We ran r2SCAN+rVV10 + harmonic transition-state theory on rescaled r2SCAN geometries and vibrations on diffusion of interstitial H in NiSi2 in Fm-3m (1 × 10⁵ Pa H2, excl. tunneling, ideal dilute solution assumed with no compound forming) (remark: not checked against measurements; reaching this path from the most stable site may cost more) and found that its log₁₀ of the permeability Φ (atoms m⁻¹ s⁻¹) at 100 °C is -6.5, its log₁₀ of the permeability Φ (atoms m⁻¹ s⁻¹) at 400 °C is 4.9 and its log₁₀ of the permeability Φ (atoms m⁻¹ s⁻¹) at 800 °C is 10.3.
When diffusion of interstitial Cl in NbC in Fm-3m (Cl on the C sublattice in equilibrium, displaced C ejected, ambient 1 bar of Cl2, dilute-limit, compound formation neglected) is calculated with PBEsol + harmonic transition-state theory on rescaled r2SCAN geometries and vibrations (remark: not checked against measurements; the defect's cell may have distorted, which slightly raises its energy; the small cell strains the interstitial, raising its energy; the small cell strains the saddle, raising its energy; a lower path may have been missed; reaching this path from the most stable site may cost more), the log₁₀ of the permeability Φ (atoms m⁻¹ s⁻¹) at 100 °C is -127.4, the log₁₀ of the permeability Φ (atoms m⁻¹ s⁻¹) at 400 °C is -62.8 and the log₁₀ of the permeability Φ (atoms m⁻¹ s⁻¹) at 800 °C is -32.8.
We ran r2SCAN+rVV10 + harmonic transition-state theory on rescaled r2SCAN geometries and vibrations on diffusion of interstitial C in AlTi2N in P6_3/mmc (ground state C_N with the N atom pushed out, fast direction lying in (001), p(CH4) = p(H2) = 1 bar, infinite dilution, compound formation suppressed) (remark: not checked against measurements; the lowest interstitial has a host atom off its site, which may take a high barrier to reach; in the undisturbed crystal it would dissolve less, bind to vacancies more strongly and perhaps move faster; reaching this path from the most stable site may cost more) and found that its log₁₀ of the permeability Φ (atoms m⁻¹ s⁻¹) at 100 °C is -13.3 and its log₁₀ of the permeability Φ (atoms m⁻¹ s⁻¹) at 400 °C is 4.9.
We ran r2SCAN+rVV10 + harmonic transition-state theory on rescaled r2SCAN geometries and vibrations on I migration by the interstitial mechanism in W in Pm-3n (under 1 bar each of HI and H2, as if the solution stayed dilute and no compound formed) (remark: not checked against measurements; the small cell strains the interstitial, raising its energy; the small cell strains the saddle, raising its energy) and found that its log₁₀ of the permeability Φ (atoms m⁻¹ s⁻¹) at 100 °C is -156.8, its log₁₀ of the permeability Φ (atoms m⁻¹ s⁻¹) at 400 °C is -79.6 and its log₁₀ of the permeability Φ (atoms m⁻¹ s⁻¹) at 800 °C is -43.8.
We ran RPBE + harmonic transition-state theory on rescaled r2SCAN geometries and vibrations on diffusion of interstitial O in TaSi2 in P6_222 (highest-D direction, (001) in-plane, exposed to H2O and H2 each at 1 bar, Henrian behavior and no compound precipitation assumed) (remark: not checked against measurements; reaching this path from the most stable site may cost more) and found that its log₁₀ of the permeability Φ (atoms m⁻¹ s⁻¹) at 100 °C is -20.8, its log₁₀ of the permeability Φ (atoms m⁻¹ s⁻¹) at 400 °C is -2.5 and its log₁₀ of the permeability Φ (atoms m⁻¹ s⁻¹) at 800 °C is 6.2.
When diffusion of interstitial F in W2C in P-31m (highest-D direction, (001) in-plane, exposed to HF and H2 each at 1 bar, Henrian behavior and no compound precipitation assumed) is calculated with RPBE + harmonic transition-state theory on rescaled r2SCAN geometries and vibrations (remark: not checked against measurements; reaching this path from the most stable site may cost more), the log₁₀ of the permeability Φ (atoms m⁻¹ s⁻¹) at 100 °C is -42.1, the log₁₀ of the permeability Φ (atoms m⁻¹ s⁻¹) at 400 °C is -15.5 and the log₁₀ of the permeability Φ (atoms m⁻¹ s⁻¹) at 800 °C is -3.1.
We ran RPBE + harmonic transition-state theory on rescaled r2SCAN geometries and vibrations on diffusion of interstitial Cl in Hf in P6_3/mmc ((001) in-plane, fastest direction overall, Cl2 gas at 1 bar, extrapolated from infinite dilution assuming no compound forms) (remark: not checked against measurements) and found that its log₁₀ of the permeability Φ (atoms m⁻¹ s⁻¹) at 100 °C is -7.4, its log₁₀ of the permeability Φ (atoms m⁻¹ s⁻¹) at 400 °C is 3.9 and its log₁₀ of the permeability Φ (atoms m⁻¹ s⁻¹) at 800 °C is 9.2.
When diffusion of interstitial P in Ni in Fm-3m (FM order, P2 atmosphere at 1 bar, ideal dilute solution model, compound phases excluded) is calculated with PBEsol + harmonic transition-state theory on rescaled RPBE geometries and vibrations (remark: not checked against measurements), the log₁₀ of the permeability Φ (atoms m⁻¹ s⁻¹) at 100 °C is 2.1, the log₁₀ of the permeability Φ (atoms m⁻¹ s⁻¹) at 400 °C is 9.4 and the log₁₀ of the permeability Φ (atoms m⁻¹ s⁻¹) at 800 °C is 12.8.
We ran r2SCAN+rVV10 + harmonic transition-state theory on rescaled r2SCAN geometries and vibrations on diffusion of interstitial B in Al3Ru2 in I4/mmm (highest-D direction, (001) in-plane, exposed to B2H6 and H2 each at 1 bar, Henrian behavior and no compound precipitation assumed) (remark: not checked against measurements) and found that its log₁₀ of the permeability Φ (atoms m⁻¹ s⁻¹) at 100 °C is -9.1.
We ran r2SCAN + harmonic transition-state theory on Br migration by the interstitial mechanism in Ni2Si in Pnma (at rest Br takes a site of Si and pushes that atom out, in the fastest direction, along [001], under 1 bar each of HBr and H2, as if the solution stayed dilute and no compound formed) (remark: not checked against measurements; the whole cell distorts with the interstitial, so it may depend much on the cell's size; the small cell strains the interstitial, raising its energy; the small cell strains the saddle, raising its energy; the whole cell distorts at a saddle, so it may depend much on the cell's size; one saddle of the network is mostly a move of host atoms, with an assumed prefactor; an unconverged hop may be higher; a lower path may have been missed) and found that its log₁₀ of the permeability Φ (atoms m⁻¹ s⁻¹) at 100 °C is -105.3, its log₁₀ of the permeability Φ (atoms m⁻¹ s⁻¹) at 400 °C is -50.9 and its log₁₀ of the permeability Φ (atoms m⁻¹ s⁻¹) at 800 °C is -25.6.
When S migration by the interstitial mechanism in TaN in P-6m2 (at rest S takes a site of N and pushes that atom out, in the fastest direction, within the (001) plane, under 1 bar each of H2S and H2, as if the solution stayed dilute and no compound formed) is calculated with r2SCAN + harmonic transition-state theory (remark: not checked against measurements; the small cell strains the interstitial, raising its energy; the small cell strains the saddle, raising its energy; a lower path may have been missed), the log₁₀ of the permeability Φ (atoms m⁻¹ s⁻¹) at 100 °C is -141.1, the log₁₀ of the permeability Φ (atoms m⁻¹ s⁻¹) at 400 °C is -69.5 and the log₁₀ of the permeability Φ (atoms m⁻¹ s⁻¹) at 800 °C is -36.2.
We ran r2SCAN + harmonic transition-state theory on diffusion of interstitial I in AlNi in Pm-3m (I on the Al sublattice in equilibrium, displaced Al ejected, ambient 1 bar of I2, dilute-limit, compound formation neglected) (remark: not checked against measurements; the lowest interstitial has a host atom off its site, which may take a high barrier to reach; the small cell strains the interstitial, raising its energy; the small cell strains the saddle, raising its energy; one saddle of the network is mostly a move of host atoms, with an assumed prefactor; reaching this path from the most stable site may cost more) and found that its log₁₀ of the permeability Φ (atoms m⁻¹ s⁻¹) at 100 °C is -127.0, its log₁₀ of the permeability Φ (atoms m⁻¹ s⁻¹) at 400 °C is -62.5 and its log₁₀ of the permeability Φ (atoms m⁻¹ s⁻¹) at 800 °C is -32.6.